{"compound": "V3GaC", "space_group": "Cmcm", "system": "dilute Cr solute", "method": "r²SCAN", "heat of solution of chromium on the vanadium sublattice [eV]": 0.67, "solution energy of Cr on the V site at saturation [eV]": 0.67, "misfit volume of substitutional chromium on the vanadium sublattice [Å^3]": 0.7}